Calculated properties

With DFT-PBE, we obtain for a neutral phosphorus vacancy (next to 3 Al and 1 Ga) in rhombohedral ordered Ga₀.₅Al₀.₅P (#160) (calculated in a cell of 28 atoms) a net spin moment of the cell of 0.999 μB and a largest spin moment on one atom of 0.192 μB.

Calculations on chlorine substituting for iodine (next to 3 Mn) in rhombohedral PbMnI₄ (#166) (sublattice concentration 1/16) with optB86b-vdW+U yield a net spin moment of the cell of 20 μB and a largest spin moment on one atom of 4.626 μB.

Calculations on Al substituting for Pb in PbSi2N4 (I-42d) (1 in 4) with RPBE yield a net spin moment of the cell of 1 μB and a largest spin moment on one atom of 0.033 μB.

With vdW-DF-cx, we obtain for Pb substituting for Al (site 1 of 2) in InGaAlN3 (P3m1) (1 in 6) (remark: doubtful: the moment doesn't fit the electron count, so bands are partly filled on this k-mesh) a net spin moment of the cell of 0.879 μB and a largest spin moment on one atom of 0.129 μB.

Calculations on boron substituting for silicon in rhombohedral ordered Ge₁.₅Si₁.₅N₄ (#146) (sublattice concentration 1/6) with SCAN (remark: doubtful) yield a net spin moment of the cell of 0.249 μB and a largest spin moment on one atom of 0.102 μB.

With DFT-PBE, we obtain for aluminum substituting for germanium (site 1 of 2) in tetragonal ordered Ge₂.₅Si₀.₅N₄ (#82) (sublattice concentration 1/10) a net spin moment of the cell of 1 μB and a largest spin moment on one atom of 0.089 μB.

With DFT-PBE, we obtain for a neutral oxygen vacancy (site 6 of 8) in monoclinic Hf₂TiVO₈ (#6) (calculated in a cell of 24 atoms) a net spin moment of the cell of 1.999 μB and a largest spin moment on one atom of 1.169 μB.

Calculations on tin substituting for gallium (site 1 of 5) in trigonal Ga₅AlP₆ (#156) (doped with 20% tin) with PBE+D3(BJ) (remark: doubtful) yield a net spin moment of the cell of 0.284 μB and a largest spin moment on one atom of 0.036 μB.

Calculations on neutral antisite titanium on the barium sublattice in rhombohedral BaTiO₃ (calculated in a cell of 35 atoms) with DFT-PBEsol (remark: doubtful: the moment doesn't fit the electron count, so bands are partly filled on this k-mesh) yield a net spin moment of the cell of 1.274 μB and a largest spin moment on one atom of 0.599 μB.

Calculations on a neutral N interstitial in SrGe2 (P-3m1) (27-atom cell) with DFT-PBE (remark: doubtful) yield a net spin moment of the cell of 0.307 μB and a largest spin moment on one atom of 0.034 μB.

With DFT-PBE, we obtain for mercury substituting for boron in calcite-type InBO₃ (sublattice concentration 1/8) a net spin moment of the cell of 1 μB and a largest spin moment on one atom of 0.199 μB.

With PBEsol+D3, we obtain for a neutral Br vacancy in PbFCl-type CaFBr (P4/nmm) (24-atom cell) (remark: doubtful) a net spin moment of the cell of 0.002 μB and a largest spin moment on one atom of 0.000 μB.

With PBE+D4, we obtain for a neutral gallium vacancy (site 4 of 5) in monoclinic Ga₅AlN₆ (#8) (calculated in a cell of 36 atoms) a net spin moment of the cell of 3 μB and a largest spin moment on one atom of 0.696 μB.

Calculations on iron substituting for nickel in perovskite KNiF₃ (sublattice concentration 1/6) with DFT-PBEsol (remark: doubtful: the moment doesn't fit the electron count, so bands are partly filled on this k-mesh) yield a net spin moment of the cell of 2.427 μB and a largest spin moment on one atom of 3.670 μB.

Calculations on a neutral tin vacancy in orthorhombic K₂SnO₃ (#62) (calculated in a cell of 24 atoms) with DFT-r2SCAN yield a net spin moment of the cell of 2 μB and a largest spin moment on one atom of 0.416 μB.

Calculations on fluorine substituting for oxygen (next to 2 Zr) in tetragonal ordered Hf₀.₅Zr₀.₅O₂ (#115) (doped with 25% fluorine) with DFT-PBE (remark: doubtful) yield a net spin moment of the cell of 0.102 μB and a largest spin moment on one atom of 0.038 μB.

Calculations on a neutral silicon vacancy (site 1 of 2) in tetragonal YSi₂TaO₈ (#82) (calculated in a cell of 24 atoms) with AM05 yield a net spin moment of the cell of 4 μB and a largest spin moment on one atom of 0.668 μB.

With DFT-r2SCAN, we obtain for gallium substituting for zinc in tetragonal ordered Mg₀.₅Zn₀.₅Te (#115) (sublattice concentration 1/8) a net spin moment of the cell of 0.926 μB and a largest spin moment on one atom of 0.226 μB.

With AM05, we obtain for a neutral nitrogen interstitial in cubic GaN (calculated in a cell of 32 atoms) a net spin moment of the cell of 1 μB and a largest spin moment on one atom of 0.345 μB.

With vdW-DF, we obtain for a neutral Mo vacancy (next to 3 S and 3 Te) in Mo2S3Te (P3m1) (24-atom cell) (remark: doubtful: the moment doesn't fit the electron count, so bands are partly filled on this k-mesh) a net spin moment of the cell of 0.608 μB and a largest spin moment on one atom of 0.091 μB.

Calculations on gallium substituting for zinc in orthorhombic MgZnSiO₄ (#24) (sublattice concentration 1/4) with PBE+D3 (remark: doubtful) yield a net spin moment of the cell of 0.262 μB and a largest spin moment on one atom of 0.051 μB.

With DFT (LDA), we obtain for neutral antisite zinc on the aluminum sublattice in ZnAl₂O₄ spinel (calculated in a cell of 28 atoms) (remark: doubtful: the moment doesn't fit the electron count, so bands are partly filled on this k-mesh) a net spin moment of the cell of 0.813 μB and a largest spin moment on one atom of 0.109 μB.

Calculations on lead substituting for gallium (site 2 of 3) in monoclinic ordered Ga₁.₅Al₀.₅O₃ (#8) (sublattice concentration 1/9) with RPBE (remark: doubtful) yield a net spin moment of the cell of 0.925 μB.

With DFT-PBE, we obtain for Ti substituting for Y in beta-Y2Si2O7 (C2/m) (1 in 8) a net spin moment of the cell of 1 μB and a largest spin moment on one atom of 0.717 μB.

Calculations on neutral copper in an interstitial position in rhombohedral Al₄C₃ (calculated in a cell of 28 atoms) with PW91 (remark: doubtful) yield a net spin moment of the cell of 0.000 μB and a largest spin moment on one atom of 0.000 μB.

Calculations on a neutral As vacancy (site 3 of 3) in Al6PAs3Sb2 (Cm) (36-atom cell) with HSE03 (remark: doubtful) yield a net spin moment of the cell of 0.000 μB and a largest spin moment on one atom of 0.000 μB.

Calculations on a neutral chlorine vacancy in a sheet of LuInAsCl (calculated in a cell of 36 atoms) with DFT-r2SCAN yield a net spin moment of the cell of 1 μB and a largest spin moment on one atom of 0.043 μB.

Calculations on a neutral zirconium vacancy in rhombohedral Li₂ZrTeO₆ (#146) (calculated in a cell of 40 atoms) with mBJ yield a net spin moment of the cell of 4 μB and a largest spin moment on one atom of 0.747 μB.

With DFT-PBEsol, we obtain for a neutral gallium vacancy in hexagonal AgCuGa₂O₄ (#187) (calculated in a cell of 32 atoms) (remark: doubtful) a net spin moment of the cell of 0.072 μB and a largest spin moment on one atom of 0.032 μB.

Calculations on a neutral zinc vacancy (site 2 of 2) in triclinic MnZnO₂ (#1) (calculated in a cell of 32 atoms) with DFT-r2SCAN (remark: doubtful: the moment doesn't fit the electron count, so bands are partly filled on this k-mesh) yield a net spin moment of the cell of 1.387 μB and a largest spin moment on one atom of 3.911 μB.

With DFT-PBE, we obtain for As substituting for O (site 3 of 3) in Ge3SiO8 (Cmmm) (1 in 16) a net spin moment of the cell of 0.999 μB and a largest spin moment on one atom of 0.340 μB.

Calculations on tin substituting for aluminum (site 2 of 2) in trigonal GaAl₂N₃ (#156) (sublattice concentration 1/8) with DFT-PBE (remark: doubtful) yield a net spin moment of the cell of 0.428 μB and a largest spin moment on one atom of 0.032 μB.